Calculations on Co2RhSi (space group R-3m, no. 166) with r2SCAN (remark: the magnetic order is undecided) yield a total magnetic moment per atom of 0.00 Bohr magnetons per atom. With r2SCAN, we obtain for LaFe4Si2 (space group P4/nmm) a ρ_calc of 6.50 g/cm3, a formation energy ΔE_cp relative to the most competing phases of 86 meV atom⁻¹, a cohesive energy (E_coh) of 4.87 eV per atom and a density of states at the Fermi energy of 0.43 per eV per atom. Calculations on Sr3RhO5 (space group P-1, no. 2) with r2SCAN yield a volume per atom of 14.5 Å³/atom. With PBEsol, we obtain for Li27Cr4N16 (space group I-43m, no. 217) a computed VBM–CBM gap of 0.00 eV.